Relaxed structures from a DFT study of C on Al's site in Al2O3 (R-3c)

They can include metastable forms and reference structures, such as a clean host or a free molecule. Learned potentials proposed many of the starting structures, and made any amorphous part.

A periodic cell (Al75CO114, charge -1), relaxed in HSE06:
190
Lattice="4.7596 10.9917 -4.3321 7.1393 -9.6178 -4.3321 -11.8989 -1.374 -4.3321" pbc="T T T"
O 0.729 -1.279 -11.595
Al -0.047 0.139 -10.992
Al -0.079 -2.569 -10.598
Al -2.416 1.372 -10.598
Al 2.386 1.405 -10.56
O -3.093 -5.383 -9.752
O -0.877 -4.101 -9.771
O 1.638 -2.86 -9.761
O -3.114 2.858 -9.751
O -0.931 4.134 -9.752
O -3.146 5.371 -9.758
O -3.129 -2.866 -9.692
O 4.03 -1.244 -9.726
O -3.32 0.002 -9.733
O 6.219 0.001 -9.745
O -0.764 1.313 -9.722
O 4.042 1.272 -9.742
O 1.634 2.881 -9.747
O -0.778 -1.189 -9.635
O 1.466 0.1 -9.635
Al -4.753 -5.491 -8.913
Al -0.003 -5.476 -8.931
Al -2.415 -1.364 -8.868
Al 7.185 -1.351 -8.891
Al 2.36 -1.347 -8.901
Al -4.773 2.722 -8.92
Al 4.755 2.749 -8.918
Al -0.015 2.769 -8.885
Al -2.41 6.88 -8.891
C -5.72 6.719 -8.773
Al 2.362 4.103 -8.451
Al -4.768 -8.234 -8.438
Al -2.386 -4.104 -8.427
Al 2.374 -4.104 -8.408
Al 9.697 -0.089 -8.429
Al -4.78 -0.004 -8.431
Al -0.019 0.012 -8.371
Al 4.763 -0.01 -8.413
Al -2.388 4.131 -8.427
Al -4.874 8.332 -8.164
O -6.133 5.731 -7.96
O 3.074 5.569 -7.663
O -3.832 -9.567 -7.563
O -6.408 -8.359 -7.587
O -1.654 -8.335 -7.587
O -4.04 -6.747 -7.597
O 0.727 -6.747 -7.619
O -6.225 -5.499 -7.585
O -1.461 -5.485 -7.604
O 3.298 -5.495 -7.598
O -4.045 -4.23 -7.58
O 0.728 -4.229 -7.589
O 5.495 -4.238 -7.581
O 7.877 -2.65 -7.565
O -6.431 -2.645 -7.574
O -1.667 -2.63 -7.562
O 3.107 -2.63 -7.581
O -3.859 -1.362 -7.565
O 0.918 -1.373 -7.568
O 5.689 -1.379 -7.576
O -6.428 -0.114 -7.585
O 3.113 -0.116 -7.558
O 7.899 -0.131 -7.578
O -4.051 1.496 -7.587
O 5.493 1.466 -7.579
O 10.234 1.509 -7.557
O 3.289 2.723 -7.605
O 8.048 2.741 -7.581
O -6.231 2.797 -7.614
O -1.474 2.762 -7.575
O -4.023 4.027 -7.577
O 0.719 4.007 -7.587
O 5.478 3.974 -7.629
O -1.639 5.609 -7.584
O 0.917 6.868 -7.587
O -1.638 8.157 -7.574
O -1.675 -0.092 -7.538
O 0.704 1.501 -7.549
O -3.747 6.902 -7.479
O -4.017 9.781 -7.534
O 10.428 -1.374 -7.437
Al -2.391 -6.851 -6.759
Al 2.375 -6.875 -6.768
Al 7.155 1.34 -6.755
Al -7.141 1.392 -6.763
Al 4.7 5.456 -6.818
Al -7.102 -6.893 -6.745
Al 4.767 -2.75 -6.744
Al -4.776 -2.743 -6.731
Al -0.014 -2.746 -6.733
Al 9.549 -2.747 -6.74
Al -2.398 1.389 -6.728
Al 2.368 1.371 -6.734
Al -4.661 5.518 -6.672
Al 0.013 5.5 -6.741
Al -2.358 9.638 -6.72
Al 7.167 6.655 -6.428
Al 2.388 -9.62 -6.264
Al -4.77 -5.479 -6.264
Al -0.01 -5.499 -6.282
Al 4.765 -5.511 -6.262
Al 2.376 -1.37 -6.256
Al 7.158 -1.384 -6.257
Al -9.516 2.748 -6.276
Al 4.764 2.701 -6.273
Al -4.771 2.762 -6.282
Al -7.172 -1.39 -6.244
Al -2.388 -1.366 -6.234
Al -0.01 2.749 -6.246
Al -2.336 6.897 -6.231
Al 2.413 6.871 -6.241
O 6.19 7.971 -5.684
O 1.658 -5.632 -5.472
O -5.496 4.267 -5.466
O 6.233 5.378 -5.516
O 3.992 6.56 -5.532
O 3.755 9.715 -5.452
O 3.985 -9.704 -5.43
O 1.639 -8.137 -5.441
O 6.417 -8.116 -5.415
O -0.93 -6.877 -5.449
O 3.84 -6.891 -5.438
O -3.126 -5.602 -5.446
O 6.414 -5.601 -5.422
O -5.512 -4.005 -5.415
O -0.742 -4.013 -5.444
O 4.028 -4.021 -5.438
O -8.129 -2.795 -5.414
O 6.211 -2.754 -5.414
O -3.32 -2.745 -5.415
O 1.452 -2.749 -5.439
O -10.267 -1.558 -5.358
O -5.514 -1.484 -5.415
O -0.732 -1.489 -5.407
O 4.023 -1.501 -5.406
O -7.886 0.104 -5.411
O -3.13 0.121 -5.417
O 1.638 0.104 -5.405
O 6.406 0.092 -5.41
O 3.827 1.344 -5.415
O -10.438 1.371 -5.422
O -5.696 1.383 -5.441
O -0.933 1.384 -5.407
O -7.868 2.641 -5.432
O -3.123 2.647 -5.422
O 1.641 2.624 -5.41
O 6.405 2.604 -5.419
O 4.016 4.129 -5.443
O -0.734 4.235 -5.413
O -3.279 5.508 -5.384
O 1.444 5.477 -5.425
O -0.71 6.77 -5.403
O 1.667 8.336 -5.406
Al 2.361 -4.136 -4.659
Al 4.758 -8.287 -4.585
Al -2.389 -4.13 -4.573
Al -9.532 0.001 -4.567
Al -4.773 0.004 -4.576
Al 4.757 -0.015 -4.569
Al -2.374 4.119 -4.566
Al 2.385 4.111 -4.592
Al -0.014 -0.006 -4.548
Al 4.723 5.513 -4.264
Al 2.379 -6.912 -4.135
Al -0.006 -2.774 -4.08
Al 4.747 -2.762 -4.095
Al -4.755 -2.744 -4.081
Al -7.152 1.383 -4.108
Al -2.386 1.369 -4.094
Al 2.373 1.361 -4.089
Al 0.012 5.499 -4.092
O 0.927 -4.235 -3.392
O 3.16 -5.445 -3.319
O -1.655 -2.877 -3.265
O 3.088 -2.906 -3.267
O -4.029 -1.257 -3.252
O -6.221 0.013 -3.259
O -1.461 0.011 -3.285
O -4.044 1.272 -3.277
O -1.651 2.859 -3.253
O 0.929 4.116 -3.25
O 3.139 5.384 -3.269
O 0.74 -1.294 -3.237
O 3.29 -0.015 -3.237
O 0.738 1.242 -3.232
O 3.104 2.848 -3.25
Al -2.356 -1.36 -2.373
Al 2.386 -1.395 -2.4
Al 0.005 2.73 -2.409
Al -0.019 -0.041 -1.878

A periodic cell (Al75CO114, charge -3, net moment 2 μB), relaxed in HSE06:
190
Lattice="4.7596 10.9917 -4.3321 7.1393 -9.6178 -4.3321 -11.8989 -1.374 -4.3321" pbc="T T T"
O 0.802 -1.371 -11.729
Al -0.009 0.019 -11.035
Al 0.012 -2.742 -10.794
Al -2.384 1.368 -10.6
Al 2.378 1.375 -10.586
O 6.201 -0.005 -9.753
O 4.035 1.264 -9.752
O 1.648 2.865 -9.75
O -0.904 4.112 -9.753
O -3.058 5.356 -9.762
O -3.114 -5.395 -9.741
O -0.938 -4.125 -9.715
O -3.145 -2.872 -9.69
O 1.671 -2.87 -9.714
O 4.028 -1.259 -9.741
O -0.724 -1.244 -9.712
O -3.296 -0.012 -9.744
O 1.475 0.057 -9.671
O -0.737 1.277 -9.737
O -3.109 2.849 -9.744
Al -4.749 -5.499 -8.906
Al 0.005 -5.474 -8.921
Al -2.36 -1.389 -8.915
Al 2.362 -1.38 -8.912
Al 7.165 -1.358 -8.899
Al -4.785 2.737 -8.898
Al -0.001 2.742 -8.899
Al 4.75 2.749 -8.908
Al -2.404 6.885 -8.909
Al -4.767 -8.246 -8.431
Al -2.365 -4.118 -8.426
Al 2.373 -4.115 -8.425
Al 9.665 -0.086 -8.425
Al -4.748 -0.008 -8.436
Al -0.001 -0.014 -8.417
Al 4.757 -0.013 -8.43
Al -2.38 4.123 -8.427
Al 2.372 4.105 -8.442
Al -4.842 8.26 -8.35
O 3.086 5.571 -7.652
O -3.837 -9.589 -7.56
O -6.41 -8.354 -7.583
O -1.648 -8.346 -7.586
O -4.032 -6.76 -7.587
O 0.722 -6.757 -7.579
O -6.203 -5.501 -7.587
O -1.46 -5.497 -7.574
O 3.311 -5.49 -7.574
O -4.027 -4.239 -7.574
O 0.729 -4.234 -7.561
O 5.497 -4.236 -7.587
O 7.862 -2.652 -7.569
O -6.39 -2.637 -7.6
O -1.652 -2.634 -7.561
O 3.116 -2.64 -7.57
O -3.834 -1.372 -7.574
O 0.926 -1.376 -7.559
O 5.684 -1.379 -7.584
O -6.403 -0.112 -7.588
O -1.651 -0.108 -7.57
O 3.115 -0.122 -7.572
O 7.883 -0.125 -7.585
O -4.028 1.48 -7.586
O 0.719 1.486 -7.57
O 5.496 1.465 -7.587
O 10.235 1.506 -7.561
O -1.459 2.75 -7.586
O 3.293 2.712 -7.615
O -6.212 2.752 -7.585
O 8.052 2.752 -7.575
O -4.012 4.005 -7.572
O 0.725 4.001 -7.586
O 5.484 3.983 -7.6
O -1.636 5.604 -7.585
O 0.918 6.867 -7.584
O -1.635 8.141 -7.578
O -4.021 9.751 -7.573
O -3.79 6.883 -7.544
O 10.362 -1.379 -7.45
O -6.365 5.499 -7.407
Al -7.134 1.392 -6.76
Al 7.163 1.351 -6.757
Al -7.113 -6.884 -6.738
Al -2.383 -6.866 -6.746
Al 2.377 -6.863 -6.747
Al 4.766 -2.754 -6.747
Al 9.53 -2.754 -6.719
Al -4.752 -2.75 -6.739
Al -0.001 -2.748 -6.713
Al -2.379 1.377 -6.745
Al 2.376 1.364 -6.74
Al 4.703 5.441 -6.715
Al -4.746 5.502 -6.72
Al 0.005 5.496 -6.737
Al -2.383 9.615 -6.742
Al 2.341 -9.606 -6.268
Al -4.758 -5.492 -6.259
Al -0.003 -5.495 -6.26
Al 4.761 -5.505 -6.26
Al -7.124 -1.359 -6.259
Al -2.376 -1.374 -6.256
Al 2.382 -1.378 -6.257
Al 7.156 -1.38 -6.264
Al 0.004 2.747 -6.256
Al 4.776 2.694 -6.266
Al -9.516 2.751 -6.273
Al -4.767 2.758 -6.263
Al 7.172 6.769 -6.289
Al -2.372 6.872 -6.257
Al 2.391 6.875 -6.23
O 3.878 6.438 -5.455
O 3.906 -9.664 -5.433
O 1.624 -8.118 -5.431
O 6.411 -8.085 -5.423
O -0.927 -6.879 -5.433
O 3.834 -6.875 -5.42
O -3.118 -5.609 -5.431
O 1.658 -5.609 -5.425
O 6.409 -5.593 -5.419
O -5.488 -4.008 -5.417
O -0.729 -4.011 -5.414
O 4.04 -4.022 -5.432
O -3.3 -2.752 -5.412
O 6.22 -2.755 -5.419
O -7.999 -2.719 -5.432
O 1.459 -2.746 -5.411
O -5.475 -1.478 -5.424
O -0.731 -1.489 -5.41
O 4.043 -1.491 -5.427
O -10.244 -1.431 -5.409
O -7.86 0.124 -5.418
O -3.117 0.118 -5.432
O 1.646 0.108 -5.415
O 6.415 0.099 -5.42
O 3.838 1.334 -5.427
O -10.436 1.39 -5.412
O -5.681 1.371 -5.424
O -0.922 1.382 -5.43
O -7.862 2.64 -5.415
O -3.105 2.637 -5.422
O 1.654 2.628 -5.418
O 6.426 2.604 -5.421
O 4.031 4.079 -5.439
O -0.74 4.224 -5.42
O 6.216 5.436 -5.433
O -3.281 5.493 -5.406
O 1.416 5.47 -5.425
O -0.728 6.765 -5.412
C 6.445 8.31 -5.387
O 1.644 8.352 -5.414
O -5.449 4.199 -5.347
O 5.218 8.25 -5.276
Al 4.75 -8.293 -4.594
Al -2.372 -4.133 -4.556
Al 2.381 -4.116 -4.579
Al -9.516 0.011 -4.572
Al -4.755 0.005 -4.578
Al -0.013 -0.002 -4.556
Al 4.767 -0.013 -4.576
Al -2.379 4.124 -4.572
Al 2.426 4.133 -4.596
Al 2.376 -6.882 -4.102
Al 4.779 -2.756 -4.11
Al -4.752 -2.748 -4.091
Al -7.14 1.386 -4.106
Al -2.388 1.386 -4.109
Al 2.376 1.37 -4.094
Al 0.012 5.489 -4.097
Al 4.765 5.655 -4.094
Al 0.004 -2.757 -4.028
O 3.134 -5.409 -3.261
O 0.928 -4.176 -3.279
O 3.152 -2.875 -3.313
O -4.04 -1.251 -3.263
O 0.734 -1.241 -3.257
O -6.226 0.005 -3.256
O -1.478 0.033 -3.316
O 3.318 0 -3.26
O -4.051 1.284 -3.283
O 0.729 1.271 -3.255
O -1.653 2.866 -3.255
O 0.919 4.111 -3.252
O -1.657 -2.861 -3.235
O 3.106 2.84 -3.242
O 3.1 5.356 -3.232
Al 2.431 -1.385 -2.404
Al -2.388 -1.313 -2.38
Al 0.003 2.746 -2.408
Al -0.001 -0.011 -1.891
O -1.12 -1.102 -1.123
